First-principles data

| formula | symmetry | case | functional | calculated min. direct gap [eV] |
|---|---|---|---|---|
| potassium calcium bromide K2CaBr4 | I4/mmm, tetragonal | - | HSE06 | 5.271 |
| LaAg3Sb2 | P-3m1 | +3.38% shear strain between [1-100] and [11-20] | SCAN0 | 1.565 |